Crystal	Space group	Theory	Interband contribution to ε_2 at 3 eV	Interband contribution to ε_2 at 5 eV
tetragonal HfZrMoPt	P4mm, no. 99	r2SCAN meta-GGA	18	12